Within r2SCAN, an In atom (bonded to 5 O; 2.52 Å from the defect) at interstitial H (charge -1; as H on metal; nearest metals Ga at 1.6 Å, In at 2.5 Å, In at 2.8 Å, In at 3.0 Å and Ga at 3.2 Å) in amorphous ternary oxide containing indium and gallium in a mole ratio of 2 to 1 (remark: such values missed their lab check, which had only other elements; a learned potential made the glass; usually not the lowest form at this charge) is found to have a quadrupole coupling C_Q of ¹¹⁵In of 170 MHz and a field-gradient asymmetry η of 0.15. Within LAK on r2SCAN geometries, an In atom (bonded to 6 O; 3.15 Å from the defect) at interstitial H (charge -1; as a hydroxyl; nearest metals In at 2.6 Å, In at 2.6 Å, In at 2.7 Å, In at 2.7 Å and In at 3.1 Å) in amorphous In-Ga oxide (In:Ga = 3:1) (remark: such values missed their lab check, which had only other elements; a learned potential made the glass; metals trap two of the electrons, and in HSE06 such forms are almost never as stable as charge +1; includes a lasting rearrangement of the glass) is found to have a quadrupole coupling C_Q of ¹¹⁵In of -226 MHz. Within HSE06 on r2SCAN geometries, an In atom (bonded to 6 O; 3.17 Å from the defect) at interstitial H (charge +1; as a hydroxyl; nearest metals In at 2.4 Å, In at 2.6 Å, Zn at 2.8 Å, In at 2.8 Å and In at 2.8 Å) in amorphous In-Zn oxide (In:Zn = 5:1) (remark: such values missed their lab check, which had only other elements; a learned potential made the glass) is found to have a quadrupole coupling C_Q of ¹¹⁵In of 294 MHz. Within HSE06 on r2SCAN geometries, an In atom (bonded to 5 O; 3.35 Å from the defect) at an O vacancy (charge 0; the missing O was bonded to 2 In and 1 Ga; nearest metals In at 1.4 Å, Ga at 1.8 Å, In at 2.9 Å, In at 3.3 Å and Zn at 3.5 Å) in amorphous In-Ga-Zn oxide (In:Ga:Zn = 3:1:1) (remark: such values missed their lab check, which had only other elements; a learned potential made the glass; includes a lasting rearrangement of the glass) is found to have a quadrupole coupling C_Q of ¹¹⁵In of 143 MHz. Within HSE06 on r2SCAN geometries, an In atom (bonded to 7 O at 2.10 to 2.39 Å) in amorphous In-Ga-Zn oxide (In:Ga:Zn = 3:2:1) (defect-free, quenched sample 6) (remark: such values missed their lab check, which had only other elements; a learned potential made the glass) is found to have a quadrupole coupling C_Q of ¹¹⁵In of 194 MHz.